- adsorbate-free Mo(110), surface Mo atom (bonded to 10 Mo, and to C and O of the adsorbate; level with the adsorbate-free surface's top heavy atom; one of 2 alike) beside intact adsorbed CoCp(CO)2, surface coverage 0.89 nm⁻²: r2SCAN+rVV10 Mo-Mo bond length (min) 2.66 Å, longest Mo–Mo bond 3.18 Å, Mo–C bond length to the adsorbate 2.18 Å, Mo–O bond length to the adsorbate 2.18 Å
- gas-phase ion-pair formation e⁻ + BMeCl → BCl⁻ + CH3⁺ + e⁻: CCSD(T)//ωB97X-D3(BJ) (remark: not checked against measurements) thermochemical onset at 0 K 12.54 eV
- elemental silicon, Na–Pt defect pair (Na_i–Pt_Si), overall spin moment 1 μB when the defect charge is 0, 0 μB when it is -1: HSE06 + one-dimensional multiphonon theory (remark: the spin is unsure; from an extrapolated curve; other routes probably dominate; such values missed their lab check badly, and real capture can be far faster) direct nonradiative multiphonon hole capture cross section at T = 300 K, initial charge state -1 2e-24 cm², direct nonradiative multiphonon hole capture cross section at T = 450 K, initial charge state -1 6.8e-22 cm², C_p (300 K, direct multiphonon capture, defect charge q = -1 before capture) 3.1e-17 cm³/s
- indium gallium zinc oxide [#10], H–F defect pair (H_i–F_i), ordered-cation model, N↑ − N↓ equivalent to 2 μB at q = +2 and 1 μB at q = +1: HSE (remark: the same atoms are lower as another defect; such energies were too low in their lab check) vertical optical emission energy, conduction band to defect, charge +2 before capture 1.78 eV, vertical absorption energy for exciting a valence band electron to the defect at charge +2 1.24 eV